Compound & Case & Functional & Remark & Shortest Al-O bond distance [angstrom] & Largest bond length d(Al–O) [angstrom] & Aluminum–chlorine bond distance to the adsorbate [angstrom] \\
\hline
bare, unpassivated amorphous Al$_2$O$_3$ & surface Al atom (bonded to 4 O, and to Cl of the adsorbate; 1.0 Å below the adsorbate-free surface's top heavy atom) beside reacted AlMe2Cl (split into C2H6Al (on Al and O) and Cl (on Al)), surface coverage 0.90 nm⁻² & r2SCAN+rVV10 & one small patch, and a learned potential made the glass; other products may be lower & 1.81 & 1.91 & 2.21 \\